According to HSE, SrMg3O4 (strontium magnesium oxide) (space group Pm-3m, cubic) has a volume of 11.8 Å³ per atom.
According to r2SCAN-L, intermetallic Mo3Rh2Cu3 (space group Amm2, orthorhombic) has a theoretical band gap of 0.00 eV.
At the SevenNet-0 (machine-learned potential) level, Ba2CrSbSO5 (space group I4mm, tetragonal) shows a shear modulus (Hill average) of 59.96 GPa, a Young's modulus (Hill average) of 153.0 GPa, an elastic constant C11 of 261.8 GPa, an elastic constant C12 of 36.64 GPa, an elastic constant C13 of 59.11 GPa and an elastic constant C33 of 195.6 GPa.
At the HSE level, Mg2BeSe3 (space group Cc) shows a volume of 22.9 Å³ per atom.